DFT results

We ran SevenNet-0 (machine-learned potential) on strontium yttrium ruthenate (Sr2YRuO6) (space group P4/mmm) and found that its elastic constant C11 is 225.6 GPa, its elastic constant C12 is 58.95 GPa, its elastic constant C13 is 60.90 GPa, its elastic constant C33 is 251.2 GPa and its elastic constant C44 is -126.4 GPa.
When the sodium strontium tin selenide Na2SrSnSe4 (space group I-42m) is calculated with PET-MAD-S 1.6 (machine-learned potential), the elastic constant C11 is 53.53 GPa, the elastic constant C12 is 9.95 GPa, the elastic constant C13 is 15.73 GPa, the elastic constant C33 is 47.75 GPa and the elastic constant C44 is 7.83 GPa.
When ZrTeBrI (space group R3m) is calculated with rVV10 (remark: doubtful: the cell is unstable against strain in DFT), the elastic constant C11 is 30.72 GPa, the elastic constant C12 is 86.11 GPa, the elastic constant C13 is 14.78 GPa, the elastic constant C33 is 25.81 GPa and the elastic constant C44 is 6.04 GPa.
When PuOs2 (space group Fd-3m) is calculated with SevenNet-0 (machine-learned potential), the elastic constant C11 is 272.1 GPa, the elastic constant C12 is 257.0 GPa and the elastic constant C44 is -13.17 GPa.
When NbRuCoIr (space group F-43m) is calculated with DFT-r2SCAN (remark: doubtful: the cell is unstable against strain in DFT), the elastic constant C11 is 223.8 GPa, the elastic constant C12 is 251.1 GPa and the elastic constant C44 is 118.4 GPa.
We ran rVV10 on CdSnSeTe (space group P3m1) and found that its elastic constant C11 is 41.48 GPa, its elastic constant C12 is 22.67 GPa, its elastic constant C13 is 15.02 GPa, its elastic constant C33 is 43.39 GPa and its elastic constant C44 is -0.88 GPa.
We ran SevenNet-0 (machine-learned potential) on Ru5Al2 intermetallic (space group R-3m) and found that its elastic constant C11 is 204.6 GPa, its elastic constant C12 is 272.5 GPa, its elastic constant C13 is 154.5 GPa, its elastic constant C33 is 194.3 GPa and its elastic constant C44 is 18.27 GPa.
When NdAgSeTe (space group R-3m) is calculated with MACE-MPA-0+D3(BJ) (machine-learned potential), the elastic constant C11 is 72.05 GPa, the elastic constant C12 is 53.49 GPa, the elastic constant C13 is 41.25 GPa, the elastic constant C33 is 64.54 GPa and the elastic constant C44 is -44.84 GPa.
When AgHf2N3 (space group P-3m1) is calculated with BEEF-vdW (remark: doubtful: the cell is unstable against strain in DFT), the elastic constant C11 is 338.9 GPa, the elastic constant C12 is 135.0 GPa, the elastic constant C13 is 74.15 GPa, the elastic constant C33 is 183.6 GPa and the elastic constant C44 is -34.88 GPa.
When the indium tantalum fluoride InTaF6 (space group R-3) is calculated with DFT-PBEsol, the elastic constant C11 is 1.45 GPa, the elastic constant C12 is -0.82 GPa, the elastic constant C13 is 1.32 GPa, the elastic constant C33 is 4.91 GPa and the elastic constant C44 is 2.08 GPa.
When La2Ni4Al3Si (space group P-4m2) is calculated with PET-OMat-S (machine-learned potential), the elastic constant C11 is 147.9 GPa, the elastic constant C12 is 55.90 GPa, the elastic constant C13 is 87.77 GPa, the elastic constant C33 is 115.1 GPa and the elastic constant C44 is -8.38 GPa.
When B2 NbRu (space group Pm-3m) is calculated with BEEF-vdW (remark: doubtful: the cell is unstable against strain in DFT), the elastic constant C11 is 138.5 GPa, the elastic constant C12 is 272.6 GPa and the elastic constant C44 is 70.37 GPa.